## La2CdSe4 in I-42d
r2SCAN results
volumetric mass density: 6.26 g/cc
energy relative to competing phases: 90 meV/atom
cohesive energy per atom: 4.53 eV/atom
experimental value: La2CdSe4 (Th3P4 type, I-43d): density = 6.5 g/cm³

## orthorhombic SiH$_2$S$_3$ in Cmc2$_1$
r²SCANh results
cell volume per atom: 19.4 Å³ per atom

## rhombohedral lanthanum bismuth nickel oxide (LaBiNi$_2$O$_6$) in R3, double counting: following, kelvin: 600
PBEsol+DMFT at 600 K, paramagnetic results
E$_g$ (DMFT, paramagnetic): 0.8 eV
largest screened local moment along one axis from paramagnetic DMFT: 1.8 μ_B
maximum instantaneous local moment along a single axis (DMFT): 1.89 μ_B

## cubic MnBe$_2$ intermetallic in Fd$\bar{3}$m
r2SCAN results
magnetization M: 0.00 μ_B/atom

## orthorhombic YTeI in Pmmn
HSE06 results
calculated band gap: 1.96 eV

## rhombohedral sodium gadolinium selenide (NaGdSe$_2$) in R$\bar{3}$m
PBE results
cell volume per atom: 26.6 Å³ per atom

## tetragonal Sr$_2$ZnO$_2$Cl$_2$ in I4/mmm
HSE06 results
calculated E$_g$^dir: 5.10 eV

## rhombohedral magnesium zinc tungsten oxide (Mg$_2$ZnWO$_6$) in R3
HSE06 results
calculated E$_g$^dir: 4.73 eV
volumetric mass density: 6.21 g/cc